DFT results

Task: estimate the r2SCAN+rVV10 with HSE06 band edges result for a cubic LaBi(100) contact on cubic Li₂Te(110) (remark: this method failed a lab check: a barrier's change between two metals on one substrate).
Answer: electron barrier 1.12 eV and hole barrier 1.80 eV